When tetragonal Y<sub>3</sub>Ni<sub>2</sub>B<sub>2</sub>N<sub>3</sub> [I4/mmm, tetragonal] is calculated with r2SCAN meta-GGA, the shear modulus is 117 GPa and the elastic modulus is 291 GPa.

We ran r2SCAN meta-GGA on triclinic LaSm<sub>2</sub>Th<sub>4</sub>N<sub>7</sub> [P1, triclinic] and found that its shear modulus is 90 GPa and its elastic modulus is 229 GPa.

We ran r2SCAN meta-GGA on the (331) surface of Zn3WN4 [P-43m] (remark: may be polar) and found that its surface energy γ is 1.89 J/m2.

We ran r2SCAN meta-GGA on cubic AlTi<sub>7</sub>N<sub>8</sub> [Fm-3m, cubic] and found that its plasma energy (minimum over polarisation directions) is 5.68 eV, its intermediate-to-maximum principal plasma frequency ratio is 1, its solar-weighted absorptance of a planar surface is 29 %, its T<sub>vis</sub> (daylight, 10 nm thick film) is 72 %, its −ε<sub>1</sub>/ε<sub>2</sub> at 800 nm is 2.99 and its optical reflectance for 800 nm light is 86 %.

When PtGe2O6 [P42/mnm] is calculated with HSE06 hybrid DFT, the calculated direct band gap is 3.38 eV.

When hexagonal Ti<sub>3</sub>Ru<sub>3</sub>AsP<sub>2</sub> [P-6, hexagonal] is calculated with r2SCAN meta-GGA, the relative spread of the superconducting gap over the Fermi surface (r2SCAN, with any SOC correction) is 31 %, the London magnetic penetration depth of the defect-free crystal (r2SCAN plus any SOC correction) is 112 nm, the clean-limit coherence length (r2SCAN, with any SOC correction) is 10 nm, the r2SCAN λ⟨ω²⟩ with spin-orbit correction where applied is 372 meV² and the logarithmic average phonon frequency ω<sub>log</sub> in r2SCAN, including any spin-orbit correction is 12.3 meV.

When SnGeS2 [Pmc21] is calculated with r²SCANh, the heat of formation is -0.35 eV/atom.

We ran phonons at Γ and the response to a field (r²SCAN) on orthorhombic Ba<sub>2</sub>GeAs<sub>2</sub>P<sub>2</sub> [I2<sub>1</sub>2<sub>1</sub>2<sub>1</sub>, orthorhombic] (temperature: 600, bands: hse06, carriers: electrons, doping: 19) and found that its static relative permittivity supplied to AMSET is 18.6 and its effective energy of the polar optical phonons is 16 meV.

We ran r2SCAN meta-GGA on tetragonal Li<sub>2</sub>PdAu [P4/mmm, tetragonal] and found that its electrical resistivity due to phonon scattering at 300 K in the direction of highest conductivity, calculated with r²SCAN is 3.46 μΩ·cm, its resistivity anisotropy ρ<sub>max</sub>/ρ<sub>min</sub> (r2SCAN) is 1.84, its phonon contribution to the resistivity at 77 K (Ziman formula, r2SCAN meta-GGA) is 0.67 μΩ·cm, its phonon-limited (1/ρ)(dρ/dT) at T = 300 K from r2SCAN is 0.377 % per K, its electron momentum relaxation time at 300 K (Drude model) is 24.1 fs and its intraband plasma energy at the r2SCAN level is 7.05 eV.

When cubic Ca<sub>4</sub>Pd<sub>3</sub>Ag [Im-3m, cubic] is calculated with r2SCAN meta-GGA, the density ρ is 5.47 g/cc, the energy relative to competing phases is 29 meV atom⁻¹, the crystal binding energy relative to isolated atoms is 3.51 eV/atom and the density of states at the Fermi level is 0.31 per eV per atom.

When tetragonal ZnAl<sub>2</sub>GeSb<sub>4</sub> [I-42m, tetragonal] is calculated with r2SCAN meta-GGA, the mean atomic volume is 29.0 A^3/atom.

When orthorhombic LaHfTaO<sub>6</sub> [Pna2<sub>1</sub>, orthorhombic] is calculated with r²SCANh, the calculated direct band gap is 5.52 eV and the density ρ is 8.23 g/cc.